HSE06 hybrid DFT gives Nb_Sn-V_Sn in rutile SnO2 (charge -2, spin 1/2, about C1 symmetry, nucleus: O with 2 Sn at 2.06 to 2.10 Å, with the most spin) a smallest-magnitude principal value of the ¹⁷O hyperfine tensor of 81.2 MHz, a ¹⁷O principal hyperfine coupling constant (middle by magnitude) of 85.3 MHz, a principal component of A(¹⁷O) with the largest absolute value of -317 MHz and a core spin-polarisation contribution to A_iso(¹⁷O) of 114 MHz.